Simulation summary

The point defect P$_\text{N}$ in N1 Ta1 Ti1 (space group No. 156) (on 1 of 9 sublattice sites) was studied in PBEsol, where its electronic DOS in a window of about ±0.4 eV centered on the Fermi energy equals 0.392 states/eV per atom.

K6InTe4Cl (space group P63mc) was studied in DD-PBE0, where its calculated largest E$_g$ near the Fermi energy equals 3.541 eV and its calculated energy of the lowest unoccupied state relative to the highest occupied state equals 3.541 eV.

Within HISS+SOC, a (100)-oriented film of As2 Au1 Pd1 Sr1 (with a thickness of about 9 Å, orientation given in the ordered crystal's own axes) is found to have a calculated bandgap energy of 0.00 eV.

S1 Sb4 Se1 Te4 (space group No. 6) was studied in rev-vdW-DF2, where its bulk modulus B$_0$ equals 29 GPa.

Within MACE-MPA-0 (machine-learned potential), the point defect Cr$_\text{V}$ in Nb7 V1 (space group No. 139) (on 1 of 4 sublattice sites) is found to have an energy of substitution of 0.14 eV.

Within PBEsol, a (110)-oriented film of Au2 La8 Pt1 (about 10 Å thick, orientation given in the ordered crystal's axes, with lutetium in place of the outermost lanthanum) is found to have an electronic DOS in a window of about ±0.2 eV centered on the Fermi energy of 1.322 states/eV per atom.

C2 Se1 Sn1 V4 (space group No. 187) was studied in PBEsol, where its electronic DOS in a window of about ±0.4 eV centered on the Fermi energy equals 0.737 states/eV per atom.

Within rSCAN, Ag1 Au2 Se4 V1 (space group No. 111) is found to have a V/N of 28.1 Å3/atom.

Within PBEsol, the point defect F$_\text{i}^{0}$ in Cs1 F3 V1 (space group No. 221) (supercell size: 30 atoms, reference: pure elements) is found to have a defect formation energy of -1.61 eV.

Within r²SCAN+SOC, the (010) surface of Ti3Ir (space group Immm) (4.4 Å film) (remark: doubtful: it includes the strain energy of another functional's geometry) is found to have a surface energy σ of 2.10 J/m^2.

The point defect V$_\text{Se}^{0}$ (site 2 of 4) in Mo3 Se4 Ta1 Te4 (space group No. 1) (24 atoms/cell) was studied in HSE03, where its electronic DOS in a window of about ±0.4 eV centered on the Fermi energy equals 0.114 states/eV per atom.

A (001) slab of Ag1 In1 Ti1 (space group No. 12) (9.6 Å thick film) was studied in LDA (remark: doubtful: a label or description may not fit the structure that was computed), where its electron work function equals 4.62 eV.

Within HSE06, a (010) slab of F1 In1 O3 Se1 (space group No. 11) (10.2 Å thick film) is found to have a surface energy σ of 0.30 J/m^2.

Within r2SCAN, a (001) slab of Bi1 O4 Y1 (space group No. 13) (8.2 Å thick film) is found to have an EA of 5.95 eV.

Al1 As4 Ga1 Mg1 Sn1 (space group No. 82) was studied in SevenNet-l3i5+D3(BJ) (machine-learned potential), where its V/N equals 25.2 Å3/atom.

Ag3 Cu2 (space group No. 164) was studied in PBEsol, where its electronic DOS in a window of about ±0.4 eV centered on the Fermi energy equals 0.305 states/eV per atom.